Calculated properties

Task: estimate the BEEF-vdW result for orthorhombic La4Cu2LiZnSi4 in Imm2 (remark: doubtful: the cell and its end members may not have kept one structure).
Answer: mixing energy relative to La2CuZnSi2 and La2CuLiSi2 in the P-6m2 structure -1.573 meV per atom